First-principles data

cubic Cr2VO4 in #227 was studied in PBEsol, where its ΔEf equals -1.9 eV atom⁻¹.

A 2D form of TiCrBr3Cl3 was studied in PET-OMat-S (machine-learned potential), where its ΔEf equals -1.4 eV atom⁻¹.

Within PBE, rhombohedral BeGeAs2 in #160 is found to have a ΔEf of -0.1 eV atom⁻¹.

Within r2SCAN, monoclinic ordered Sn0.25Ge0.75O2 in #12 is found to have a ΔEf of -1.8 eV atom⁻¹.

Within PW91, tetragonal TiCd in #129 (remark: doubtful: it includes the strain energy of another functional's geometry) is found to have a ΔEf of 0.0 eV atom⁻¹.

hexagonal IrPtAu2 in #187 was studied in SevenNet-0 (machine-learned potential), where its ΔEf equals 0.2 eV atom⁻¹.

Within revPBE, orthorhombic Ge2Si in #74 (remark: doubtful: it includes the strain energy of another functional's geometry) is found to have a ΔEf of 0.0 eV atom⁻¹.

monoclinic Ga3AlB2AsSb5 in #8 was studied in PET-OMat-S (machine-learned potential), where its ΔEf equals 0.1 eV atom⁻¹.

orthorhombic CsBC7 in #38 was studied in PBE+D3, where its ΔEf equals -0.2 eV atom⁻¹.

Within r2SCAN, rhombohedral Sn4As3 in #166 (remark: doubtful: it includes the strain energy of another functional's geometry) is found to have a ΔEf of -0.1 eV atom⁻¹.

In3GaP4 in Amm2 was studied in WC (remark: doubtful: it includes the strain energy of another functional's geometry), where its ΔEf equals -0.2 eV atom⁻¹.

Experiment gives Na3Sb (P63/mmc) a formation enthalpy of -197.6 kJ/mol. Within PBEsol, hexagonal Na3Sb in P63/mmc is found to have a ΔEf of -0.4 eV atom⁻¹.